{"formula": "TiTaNi2Al2Si2", "sg": "Pmm2", "xc": "DFT-LDA", "remark": "doubtful: the cell and its end members may not have kept one structure", "excess enthalpy over a mechanical mixture of Pmm2 TiTaNi2Al4 and Pmm2 TiTaNi2Si4 [meV/atom]": 23.59}